{"formula": "cubic In2O3", "case": "V_{In}-Ga_{In} pair, In sites: CN = 6 to O, d_avg = 2.19 Å, and CN = 6 to O, d_avg = 2.19 Å, M = 1 μB (q = -2), 0 μB (q = -3), metastable at q = -3", "xc": "HISS", "remark": "one charge is never the lowest (negative U); the host also self-traps holes; such barriers missed their lab check, and real ones can be far lower", "Marcus barrier height for hole trapping at the defect with charge -3 [eV]": 0.24}
{"formula": "aluminum vacancy near the Al2O3/Al0.25Ga0.75N(0001) interface", "case": "0.8 Å deep in Al0.25Ga0.75N from interface 1, the Ga-polar (0001) face of Al0.25Ga0.75N in contact with Al2O3, coordinated by 3 N and 1 O", "xc": "HSE06", "remark": "one site in one model; this method missed its lab check", "vertical transition level relative to the valence band maximum of Al0.25Ga0.75N, q = -1 → -2 [eV]": 2.56, "Franck-Condon relaxation energy in charge state -2 after the vertical transition from -1 [eV]": 0.71, "vertical transition level relative to the valence band maximum of Al0.25Ga0.75N, q = -2 → -1 [eV]": 1.18, "Franck-Condon relaxation energy in charge state -1 after the vertical transition from -2 [eV]": 0.67, "total mass-weighted displacement, -1/-2 [amu^½ Å]": 2.0}
{"formula": "α-quartz SiO2", "case": "S_{O}-P_{Si} pair, charge 0, spin 1/2, about C1 symmetry, nucleus: O with 1 P at 1.59 Å and 1 Si at 1.63 Å, 1.59 Å from the atom with the most spin", "xc": "HSE06", "remark": "this charge is never the stable one", "oxygen-17 hyperfine interaction tensor eigenvalue closest to zero [MHz]": -18.3, "intermediate-magnitude principal value of the ¹⁷O hyperfine tensor [MHz]": -19.2, "¹⁷O A-tensor eigenvalue of largest magnitude [MHz]": -25.5, "core correction A1c to the ¹⁷O Fermi-contact hyperfine coupling [MHz]": 0.54}
{"formula": "interstitial Pd in amorphous Ir45Ta55", "case": "initial guess: largest voids, structure relaxed, mean across sites", "xc": "RPBE on r2SCAN geometries", "remark": "not checked against measurements; a learned potential made the glass", "E_sol (ref. bulk Pd) [eV]": 0.00, "saddle-point solution energy of the lowest-barrier hop vs. bulk Pd [eV]": 1.45}
{"formula": "the reaction Rh(CH2CHCH2)3* + O* → Rh(CH2CHCH2)2(CH2CHCH)* + OH* on Rh(100)", "xc": "harmonic transition-state theory on rev-vdW-DF2", "remark": "this method missed its lab check on barriers; a bond is so stretched that an adsorbate may be little more than its pieces; the barrier may be far too high, as the path may not begin at the reactant's lowest pose", "lg(kf/s⁻¹) at 200 °C, site-normalised, unit coverages": 3.7, "lg(kf/s⁻¹) at 300 °C, site-normalised, unit coverages": 5.2, "lg(kf/s⁻¹) at 400 °C, site-normalised, unit coverages": 6.2, "common logarithm of the rate constant of the back reaction in s⁻¹ per site, at 300 °C and unit coverages": 0.9}
{"formula": "AlAs", "case": "interstitial Ge diffusion, path: the lowest for long-range travel, charge +2", "xc": "PBEsol", "remark": "not checked against measurements", "barrier height for migration [eV]": 1.55, "ΔVm (> 0 if the migration barrier rises under compression) [Å³]": 7.1, "∂Em/∂ε_biax in the (001) plane, tensile strain positive [meV/%]": -32, "lower limit over orientations of the slope of hopping barrier versus tensile strain, uniaxial loading along [110] [meV/%]": -49, "max. dE_m/dε over orientations (uniaxial stress ∥ [110], tensile ε > 0) [meV/%]": 18}
{"formula": "amorphous oxide of In and Zn in the atomic ratio 2:1", "case": "In atom (neighbours O at 2.04, 2.12, 2.14 and 2.36 Å; H at 1.81 Å; nearest metal In at 3.09 Å; 1.81 Å from the defect) at an O vacancy holding one H (charge +1; as H on metal; the missing O was bonded to 3 In; nearest metals In at 2.0 Å, In at 2.3 Å, In at 2.4 Å, In at 3.1 Å and In at 3.2 Å)", "xc": "LAK ΔSCF on r2SCAN geometries", "remark": "not checked against measurements; a learned potential made the glass; the structure isn't a minimum in HSE06; without the cell's charged background, about 0.2 eV higher per unit of positive charge", "indium 3d core-level binding energy minus its mean value in the film without defects [eV]": 0.52}
{"formula": "gaseous TaH2", "case": "name: tantalum dihydride", "xc": "binary-encounter-Bethe (BEB) theory on Hartree-Fock orbitals with an ωB97M-V threshold", "remark": "not checked against measurements; a ground state's spin is unsure", "total cross section for ionization by electron impact at 8 eV [Å²]": 0.0677}